At the r2SCAN+rVV10 level, Na3Np2SbTe6 in C2/m shows a m*_h,b of 3.4 m₀, a hole eff. mass (4° from a) of 6.2 m₀ and a hole effective mass at 4° from the normal to the ab plane of 12 m₀.

At the r2SCAN+rVV10 level, Sr6Bi2PN in P2_1/c shows a Pugh ratio (K/G) of 1.70, a longitudinal speed of sound of 3.78 km s⁻¹, a S-wave velocity V_S of 2.17 km s⁻¹, a Debye-averaged speed of sound of 2.41 km s⁻¹, a Debye temperature (Θ_D) of 225 K and a glass limit of κ_lat of 0.44 W m⁻¹ K⁻¹.